Computed values

Crystal  Symmetry  Method  Volume per atom [A^3/atom]
Bi2Rb  Fd-3m  B3LYP  40